WZ indium phosphide, (10-10) slab, 14.2 Å thick by DFT-r2SCAN -> surface energy per unit area 0.63 J/m² [experiment: InP (F-43m): surface energy 0.86 J/m² ((110) face, fracture surface energy)]
HfSnO4 (Cmmm), (010) surface, 3.4 Å film by SevenNet-0+D3(BJ) (machine-learned potential) -> surface energy per unit area 1.98 J/m²
SrSbBr (Fdd2, orthorhombic), (100) slab, 4.9 Å thick by SevenNet-0 (machine-learned potential) (remark: doubtful: the cells may differ in a second way, such as a distortion that only some of them made, so their differences needn't come from the stated change) -> surface energy per unit area -0.12 J/m²
InTe (I4/mcm), (101) surface, 8.1 Å film by DFT-PBE (remark: doubtful: it includes the strain energy of another functional's geometry) -> surface energy per unit area 0.32 J/m²
Mo2WTa3 (Amm2, orthorhombic), (010) slab, 8.0 Å thick by PET-OMAD-S (machine-learned potential) -> surface energy per unit area 3.41 J/m²
Ge2BiSbTe5 (Cm, monoclinic), (010) slab, 6.1 Å thick by LAK (remark: doubtful: it includes the strain energy of another functional's geometry) -> surface energy per unit area 0.06 J/m²
AgW2 (P-3m1, trigonal), (11-20) slab, 9.3 Å thick by EAM (force field) -> surface energy per unit area 1.71 J/m²
VTi2N3 (I4/mmm, tetragonal), (001) slab, 6.3 Å thick by PET-OMat-S (machine-learned potential) -> surface energy per unit area 0.90 J/m²
CuPt-ordered In0.5Ga0.5As (R3m, rhombohedral), (11-20) slab, 10.6 Å thick by DFT-r2SCAN (remark: doubtful: it includes the strain energy of another functional's geometry) -> surface energy per unit area 0.58 J/m²
lanthanum oxide (La2O3) (P-3m1, trigonal), (0001) slab, 5.9 Å thick by PBE+D3(BJ) -> surface energy per unit area 1.05 J/m²
Al6NiCoRu4 (Cmmm, orthorhombic), (010) slab, 12.4 Å thick by SevenNet-0 (machine-learned potential) -> surface energy per unit area 2.10 J/m²
TiSi (Cmmm), (100) surface, 9.0 Å film by DFT-PBEsol (remark: doubtful: it includes the strain energy of another functional's geometry) -> surface energy per unit area 1.75 J/m²